Calculated properties

When BeAg2SnTe3S (P1) is calculated with r2SCAN, the ΔH$_f$ is -0.30 eV per atom.

When neutral antisite zirconium on the yttrium sublattice in YZrB$_4$ (P6/mmm) (calculated in a cell of 24 atoms) is calculated with HSE06, the density of states N(E) averaged over approximately E$_F$ ± 0.4 eV is 0.155 states/eV per atom.

When Ge$_2$SnCl$_8$ (C2/m) is calculated with HSEsol, the computed VBM–CBM gap is 2.65 eV.

When a neutral vacant phosphorus site (site 6 of 7) in ordered GaP$_{0.875}$As$_{0.125}$ (P3m1) (calculated in a cell of 48 atoms) is calculated with HLE16, the net spin magnetization integrated over the cell is 1.001 μ_B and the highest spin magnetic moment among all atomic sites is 0.176 μ_B.